| Crystal | Symmetry | Case | Theory | Result |
|---|---|---|---|---|
| Tl2AlSe2Br | I-4m2 | - | DFT-HSE06 | theoretical lowest direct bandgap 2.18 eV |
| NaScTiO4 (sodium scandium titanium oxide) | Pnma | - | DFT-r2SCAN | total magnetic moment per atom 0.0 μ_B/atom |
| V3CrB4 | Amm2 | (001) surface | DFT-r2SCAN | dissociative adsorption barrier of gas-phase H2O (r2SCAN) 0.00 eV; kinetic barrier to dissociation of surface-bound H2O with the r2SCAN meta-GGA 0.17 eV; transition-state energy ETS for dissociative adsorption of H2O (r²SCAN) -0.71 eV; ΔE_ads of undissociated H2O at the r²SCAN level -0.88 eV; r²SCAN co-adsorption energy of adjacent H2O fragments -2.80 eV |
| threefold-coordinated oxygen vacancy in ZrO2 at Δμ(O) = −4 eV | - | - | VASP (PBEsol, Makov-Payne) | relaxation energy for the first trapped electron 0.931 eV; optical ionisation energy of the first captured electron 1.99 eV; U value of the defect 0.455 eV; EB 0.000 eV |
| HfO2: polar orthorhombic HfO2 with 1 C and 1 Zr added, and 1 Hf and 2 O removed, in charge state +2, structure 1e5ea7 | - | - | Our DFT code (PBEsol) | E_rel (start = 0) 0.94 eV |
| CaLaCuSi2 (calcium lanthanum copper silicide) | Cmcm | - | DFT-r2SCAN | formation energy -0.6 eV/atom |
| AcRh2B2 (actinium rhodium boride) | Fddd | (110) surface | DFT-r2SCAN | work function Φ 3.5 eV |
| S dopant in Al30Ga16B2N48 under an applied strain of −1% | - | - | HSE (32% exact exchange) | energy relative to the unstrained binaries 99 meV per cation |
| LaAgO2 (lanthanum silver oxide) | R-3m | - | DFT-r2SCAN | total magnetic moment per atom 0.0 μ_B/atom |
| LiOsP (lithium osmium phosphide) | P4/nmm | (001) surface, another cut | r2SCAN+rVV10 | E_surf 1.4 J m-2 |
| double perovskite Sr2AlTaO6 | Fm-3m | - | DFT-r2SCAN | density ρ 6.74 g/cm3; energy relative to competing phases -55 meV atom⁻¹; cohesive energy Ec 6.59 eV/atom |
| CaBeSi (calcium beryllium silicide) | I4_1md | - | DFT-r2SCAN | density ρ 2.28 g/cm3; energy relative to competing phases 104 meV atom⁻¹; cohesive energy Ec 3.84 eV/atom; total density of states (TDOS) at EF 0.33 per eV per atom |
| YBi3O4Cl4 | Pmm2 | - | DFT-HSE06 | theoretical band-gap energy 3.8 eV |
| TiVRe2 | Fm-3m | (110) surface | r2SCAN+rVV10 | work function Φ 4.8 eV |
| CuCr2O7 (copper chromium oxide) | C2/c | - | r2SCAN+U | V/N 16 A^3/atom |
| ZnCl2 (zinc chloride) | R-3m | - | DFT-HSE06 | theoretical band-gap energy 5.7 eV |